Simulation summary

compound; space group; case; theory; volume [Å³ per atom]
CN3Ti2V2; Imm2; -; DFT-r2SCAN; 9.2
LuNbO4 (lutetium niobate); Cmcm; -; MACE-MPA-0 (machine-learned potential); 15.9
CaO2 (calcium peroxide); C2/c; -; BEEF-vdW; 13.4
Mo3Ta; P4/mmm; -; TM; 16.1
GeSiTi2Zr2; P4mm; -1% equibiaxial strain in (001); DFT-r2SCAN; 17.6
Ba2O4Ta; I4/mmm; pressure: 4 GPa; DFT-r2SCAN; 15.5
CdSnTe4Zn2; C2/m; +1% equibiaxial strain in (010); DFT-PBEsol; 25.8
Co2FePb; Fm-3m; -; DFT-r2SCAN; 14.0